Calculated properties

[HSE06] In3GaAl2N4P2 (C2) (remark: doubtful: it includes the strain energy of another functional's geometry): E_mix (ref. Ga₂AlN₂P and In₂AlN₂P, both Imm2) = 11.74 meV atom⁻¹